Calculated properties

compound	symmetry	case	method	remark	γ_us (normal relaxation only) [mJ/m²]
Ge	Fd-3m	slip by 1/2[1-10] on (111), in the shuffle set, under 3% tensile strain along the plane's normal, counting the work against that constant stress	PBEsol on r²SCAN geometries	not checked against measurements	1125